{"compound": "In₃Al₂P₃As₂", "space_group": "R3m", "system": "at 6 GPa", "method": "PBE0", "calculated band gap [eV]": 2.15}
{"compound": "Li2TlBiBr6", "space_group": "R-3", "method": "optB88-vdW", "calculated band gap [eV]": 2.82}
{"compound": "SrTaP₂O₈", "space_group": "C2/m", "system": "-2% biaxial strain in the (001) plane", "method": "hybrid DFT (HSE06)", "calculated band gap [eV]": 0.00}
{"compound": "KInS", "space_group": "P2₁/m", "method": "DFT-PBEsol", "calculated band gap [eV]": 0.83}
{"compound": "HfVCSi", "space_group": "Pmn2₁", "system": "on the lattice of HfTiCSi", "method": "hybrid DFT (HSE06)", "calculated band gap [eV]": 0.00}
{"compound": "ordered PbGe₃.₅Si₀.₅", "space_group": "Imm2", "method": "hybrid DFT (HSE06)", "calculated band gap [eV]": 0.00}
{"compound": "Si4C3Ge", "space_group": "I-42m", "system": "+1% uniaxial strain along [110], other dimensions held", "method": "mBJ", "calculated band gap [eV]": 0.77}
{"compound": "Pt₃In₂S₂", "space_group": "R3̄m", "method": "DFT-PBEsol", "calculated band gap [eV]": 0.00}